Simulation summary

## In-Zn-O in the amorphous phase (In:Zn at. ratio 5:1), O atom (bonded to 4 In; to 3 In without the defect; 3.90 Å from the defect) at an O vacancy (charge +2; the missing O was bonded to 3 In and 1 Zn; nearest metals Zn at 1.3 Å, In at 2.3 Å, In at 2.4 Å, In at 2.9 Å and Zn at 3.2 Å)
HSE06 on r²SCAN geometries results
remark: such values missed their lab check; a learned potential made the glass; includes a lasting rearrangement of the glass; the sign means little, as η is near 1
C_Q(¹⁷O): 2.44 MHz

## surface reaction NH3* + O* ⟶ NH2* + OH* on the Ir(100) slab
rev-vdW-DF2 results
remark: this method missed its lab check; a lower minimum lies just before the saddle
reaction barrier referenced to the separately adsorbed reactants: 0.52 eV